First-principles data

DFT-PBEsol gives CrB-type ScGa a phonon-limited resistivity at 300 K of 31.1 μΩ cm. DFT-PBEsol gives Ti4CuAlN2 in P-6m2 a phonon-limited resistivity at 300 K of 49.8 μΩ cm. DFT-r2SCAN predicts that WTi in #227 has a phonon-limited resistivity at 300 K of 21.3 μΩ cm. DFT-PBEsol gives Ti2RuCu in #225 a phonon-limited resistivity at 300 K of 28.1 μΩ cm. DFT-PBEsol predicts that VWC in P31m (on the lattice of TiWC) has a phonon-limited resistivity at 300 K of 41.2 μΩ cm. DFT-PBEsol gives Be5Sc in P6/mmm a phonon-limited resistivity at 300 K of 11.3 μΩ cm. DFT-PBEsol gives AuNiTe2 in R-3m a phonon-limited resistivity at 300 K of 20.9 μΩ cm. DFT-r2SCAN predicts that CoAl4 in #139 has a phonon-limited resistivity at 300 K of 8.0 μΩ cm.